Simulation summary

With HSE06 on r2SCAN geometries, we obtain for a Zn atom (bonded to 4 O; 3.66 Å from the defect) at an O vacancy holding one H (charge +1; as H on metal; the missing O was bonded to 2 In and 1 Zn; nearest metals In at 1.9 Å, In at 2.0 Å, In at 3.2 Å, Zn at 3.4 Å and In at 3.4 Å) in InGaZnO4 in a low-density amorphous state at 5.53 g/cm³ (remark: such values missed their lab check; a learned potential made the glass; includes a lasting rearrangement of the glass; the sign means little, as η is near 1) a ⁶⁷Zn C_Q of -11.0 MHz.